Calculated properties

r2SCAN predicts that the oxygen vacancy complexed with fluorine in the vicinity of the interface of amorphous Al2O3 with bixbyite-type In2O3(001) (located in bixbyite-type In2O3 at a distance of 0.0 Å from interface 1) (remark: one site in one model; shallow levels aren't counted) has a stable defect charge q over the entire band gap of bixbyite-type In2O3 of 1 e.